Simulation summary

Crystal  Space group  Method  λ_dip (reflectance) [nm]  Reflectance at the dip minimum [%]
SrLaPd₂As₂  P3̄m1, No. 164  DFT (r2SCAN)  440  31